## hexagonal In₂S₄Zn [P3̄m1]
r2SCAN+rVV10 results
net spin moment: 0.00 Bohr magnetons per atom

## cubic AgO [Pm3̄n]
r2SCAN results
net spin moment: 0.00 Bohr magnetons per atom

## tetragonal Bi₅In₅Pb₂Ta₃ [P4/nmm]
PBEsol results
net spin moment: 0.00 Bohr magnetons per atom

## HfSnSe4 [P2/c]
r2SCAN+rVV10 results
net spin moment: 0.00 Bohr magnetons per atom